Simulation summary

According to DFT-r2SCAN, Pt5Ga [P2/m] has a volume of 15.1 Å3/atom.
At the mBJ level, RbPbIrH6 [P3m1] (remark: doubtful) shows a directionally averaged hole effective mass (harmonic mean) of 4.572 m0.
According to vdW-DF3-opt1, Cs4Sr4AsPBi2 [I4mm] has a formation energy from the elements of -0.82 eV/atom.
According to PBEsol+SOC, BaSrCaFeO5 [Imm2] has a DOS near EF (about ±0.2 eV) of 0.412 states/eV per atom, a max. atomic spin moment ms of 2.307 μ_B and a maximum absolute m_orb over all atomic sites of 0.079 μ_B.